DFT results

the P42/mnm phase of SnO₂ containing 1.1×10²¹ tungsten atoms per cm³ in place of 4.17% of its tin atoms (neutral dopants arranged periodically, fixed undoped r2SCAN cell, without spin-orbit interaction) was studied in r2SCAN (remark: not checked against measurements; dopant states pin the Fermi level, so the carrier count is an estimate), where its mean energy of the lowest majority-spin W d level in the conduction band (above the valence band edge) equals 3.04 eV, its bottom of the lowest majority-spin W d level in the conduction band (above the valence band edge) equals 3.00 eV, its top of the lowest majority-spin W d level in the conduction band (above the valence band edge) equals 3.08 eV, its occupancy f of the lowest W-d level in the CB (majority spin) equals 33 % and its share on W of the lowest majority-spin W d level in the conduction band equals 65 %.